Calculated properties

Q: What does HSE06 ΔSCF give for a Hf atom (bonded to 6 O at 1.97 to 2.73 Å; 2.1 Å from the defect's centre; 4.8 Å into the amorphous HfO2 from the other interface) at an O vacancy (charge +1; spin moment 1 μB; 5.5 Å into the amorphous HfO2 from the interface) in a stack of all-amorphous HfO₂-on-SiO₂ stack (remark: atoms' shifts narrowly missed their lab check; one small model of the interface; the mean of any spin-split line; the frozen core made Hf's shifts 21% too large in test molecules)?
A: The core-level Hf 4f binding-energy shift (relative to the same atom without the defect) is -0.24 eV.

Task: estimate the PBEsol ΔSCF on HSE06 geometries result for a Hf atom (bonded to 5 O at 2.00 to 2.18 Å and 1 H at 2.04 Å; bonded to the added H; 4.0 Å into the amorphous HfO2 from the SiO2/HfO2 interface nearest the channel's lower face) at interstitial H (charge -1; 3.7 Å into the amorphous HfO2 from the SiO2/HfO2 interface nearest the channel's lower face) in a stack of HfO₂/SiO₂ (IL)/Si(110) (remark: atoms' shifts narrowly missed their lab check; one small model of the interface; includes a wider rearrangement of the stack; a final state kept from drawing electrons into an empty level; the frozen core made Hf's shifts 21% too large in test molecules).
Answer: core-level Hf 4f binding-energy shift (relative to the mean line inside the amorphous HfO2 without the defect) -0.22 eV, initial-state part of the Hf 4f shift (relative to the mean line inside the amorphous HfO2 without the defect) -0.14 eV and final-state (screening) part of the Hf 4f shift (relative to the mean line inside the amorphous HfO2 without the defect) -0.08 eV

Q: What does HSE06 ΔSCF give for a Hf atom (bonded to 1 H at 1.90 Å and 7 O at 2.02 to 2.54 Å; bonded to the added H; 0.8 Å into the orthorhombic Hf0.5Zr0.5O2 from the interface) at an O vacancy with added 2 H (charge 0; 0.9 Å into the orthorhombic Hf0.5Zr0.5O2 from the interface) in a stack of o-Hf₀.₅Zr₀.₅O₂(100) on a-SiO₂ (remark: atoms' shifts narrowly missed their lab check; one small model of the interface; the alloy is an ordered stand-in; the frozen core made Hf's shifts 21% too large in test molecules)?
A: The core-level Hf 4f binding-energy shift (relative to the same atom without the defect) is 0.05 eV.